Task: estimate the r²SCAN result for LaTlSTe (R3m).
Answer: low-frequency dielectric constant 19.3

Task: estimate the HSE06 result for MgCd3S3Se (P3m1) (+1.2% biaxial strain in the (0001) plane).
Answer: calculated band gap 2.08 eV

Q: What does r²SCAN give for Sr2P2O2S3 (C2/m)?
A: The average distance from the P site to its first coordination shell is 1.570 Å.

Q: What does HISS+SOC give for HfTiMo2 (P4/mmm) (remark: doubtful: it relaxed to a cell whose proportions differ from the given one's by over 8%)?
A: The volume per atom is 17.6 A^3/atom.